Computed values

r2SCAN+rVV10 run on pristine iridium (111) substrate, surface Ir atom (bonded to H and 9 Ir, and to B of the adsorbate; 0.1 Å above the adsorbate-free surface's top heavy atom; one of 2 alike) beside reacted BH3 (split into BH (on Ir) and 2 × H (on Ir)), adsorbate coverage of 0.98 per nm² (remark: other products may be lower) finished: r(Ir-H) = 1.58 angstrom, shortest Ir–Ir bond = 2.69 angstrom, maximum Ir–Ir bond length = 2.82 angstrom, interatomic distance of the Ir-B bond (substrate to adsorbate) = 2.13 angstrom